First-principles data

Task: estimate the MACE-MPA-0+D3(BJ) (machine-learned potential) result for trigonal WMoS3Te (space group P3m1) (-0.8% biaxial strain in the (0001) plane).
Answer: energy relative to the unstrained cell 2.048 meV/atom and mean in-plane stress, positive in tension -2.189 GPa

Task: estimate the SevenNet-0 (machine-learned potential) result for tetragonal ScGaB2N4 (space group P-42m) (+1.6% uniaxial strain along [110], other dimensions held).
Answer: energy relative to the unstrained cell 2.779 meV/atom and uniaxial stress, positive in tension 6.014 GPa

Task: estimate the MACE-MPA-0+D3(BJ) (machine-learned potential) result for rhombohedral Mg2Zn5O7 (magnesium zinc oxide) (space group R3m) (+1% biaxial strain in the (10-10) plane, other dimensions held).
Answer: energy relative to the unstrained cell 2.278 meV/atom and mean in-plane stress, positive in tension 2.944 GPa

Task: estimate the PET-OMat-S+D3(BJ) (machine-learned potential) result for tetragonal CaCu2O2 (calcium copper oxide) (space group I41/amd) (+2% biaxial strain in the (001) plane, other dimensions held).
Answer: energy relative to the unstrained cell 4.803 meV/atom and mean in-plane stress, positive in tension 2.869 GPa

Task: estimate the MACE-MPA-0 (machine-learned potential) result for orthorhombic CdZnGeO4 (space group Imma) (+1.5% biaxial strain in the (010) plane).
Answer: energy relative to the unstrained cell 3.910 meV/atom and mean in-plane stress, positive in tension 3.430 GPa

Q: What does MACE-MPA-0+D3(BJ) (machine-learned potential) give for 1T-SnS2 (-1.6% biaxial strain in the (0001) plane)?
A: The energy relative to the unstrained cell is 6.673 meV/atom and the mean in-plane stress, positive in tension is -3.089 GPa.

Task: estimate the rSCAN result for tetragonal ordered Sn0.2Si0.3Ge0.5 (space group I-4m2) (+1.2% biaxial strain in the (001) plane) (remark: doubtful).
Answer: energy relative to the unstrained cell 2.757 meV/atom

Task: estimate the GFN1-xTB (tight binding) result for zinc-blende AlP (space group F-43m) (-1% biaxial strain in the (110) plane).
Answer: energy relative to the unstrained cell 1.925 meV/atom and mean in-plane stress, positive in tension -1.455 GPa

Task: estimate the PBE+D3(BJ) result for orthorhombic TiF2Br2 (space group Cmmm) (+1.6% biaxial strain in the (010) plane).
Answer: energy relative to the unstrained cell 5.036 meV/atom and mean in-plane stress, positive in tension 2.169 GPa

Q: What does revPBE give for wurtzite InAs (-1.5% biaxial strain in the (0001) plane)?
A: The energy relative to the unstrained cell is 4.989 meV/atom and the mean in-plane stress, positive in tension is -1.633 GPa.

Task: estimate the r2SCAN+D3(BJ) result for Al2PAs (space group R3m) (-1% biaxial strain in the (0001) plane).
Answer: energy relative to the unstrained cell 2.657 meV/atom and mean in-plane stress, positive in tension -1.963 GPa

Q: What does MEAM (force field) give for cubic Fe (space group Fm-3m) (+4.5% biaxial strain in the (110) plane, other dimensions held)?
A: The energy relative to the unstrained cell is 26.02 meV/atom and the mean in-plane stress, positive in tension is 9.322 GPa.